Calculated properties

Crystal  Space group  System  Functional  Remark  Result
zirconium titanium tantalum nitride ZrTiTa₂N₄  Pmm2, #25  +2% equibiaxial strain in (001), other strain components zero  PET-OMAD-S (machine-learned potential)  -  energy relative to the unstrained structure 16.72 meV atom⁻¹; average in-plane stress (tensile positive) 12.24 GPa
orthorhombic antiperovskite Ca₃SiO  Pnma, #62  under biaxial strain of +0.5% in the (010) plane  N12  doubtful  energy relative to the unstrained structure 0.263 meV atom⁻¹; average in-plane stress (tensile positive) 0.762 GPa
CsRbK₂Pt₂Te₄  C2, #5  under biaxial strain of -0.5% in the (010) plane  PET-OMat-S (machine-learned potential)  -  energy relative to the unstrained structure 0.369 meV atom⁻¹; average in-plane stress (tensile positive) -0.326 GPa
Zr₃PtS₆Se₂  P3m1, #156  under biaxial strain of -1.5% in the (0001) plane  MACE-MPA-0+D3(BJ) (machine-learned potential)  -  energy relative to the unstrained structure 5.098 meV atom⁻¹; average in-plane stress (tensile positive) -2.547 GPa
In₂Al₃AsP₄  R3m, #160  under biaxial strain of -1.6% in the (0001) plane  MACE-MPA-0 (machine-learned potential)  -  energy relative to the unstrained structure 6.324 meV atom⁻¹; average in-plane stress (tensile positive) -2.753 GPa
VCoGe  Pnma  -1.6% biaxial strain in the (001) plane  r²SCAN  doubtful  energy relative to the unstrained structure 7.080 meV atom⁻¹
Cd6S2Se3Te  Cm  -1.6% biaxial strain in the (001) plane  r²SCAN  -  energy relative to the unstrained structure 2.778 meV atom⁻¹; average in-plane stress (tensile positive) -0.983 GPa
bixbyite indium oxide  Ia3̄, #206  under biaxial strain of +0.75% in the (111) plane  r²SCAN  -  energy relative to the unstrained structure 1.014 meV atom⁻¹; average in-plane stress (tensile positive) 1.884 GPa
HfGa2-type TiAl₂  -  +3% equibiaxial strain in (001), other strain components zero  MEAM (force field)  -  energy relative to the unstrained structure 25.48 meV atom⁻¹; average in-plane stress (tensile positive) 7.652 GPa
Cu-Al compound Cu₄Al  P2₁3, #198  under biaxial strain of -2% in the (110) plane  PET-OMAD-S (machine-learned potential)  -  energy relative to the unstrained structure 6.705 meV atom⁻¹; average in-plane stress (tensile positive) -4.524 GPa
Pd-Ag compound Pd₄Ag₅  Immm, #71  under biaxial strain of -1.5% in the (100) plane  GGA-PBEsol  doubtful  energy relative to the unstrained structure 5.193 meV atom⁻¹
hafnium trisulfide  P2₁/m, #11  +1% [010] uniaxial strain, lateral dimensions fixed  rev-vdW-DF2  -  energy relative to the unstrained structure 0.900 meV atom⁻¹; axial stress under uniaxial loading (tensile positive) 1.526 GPa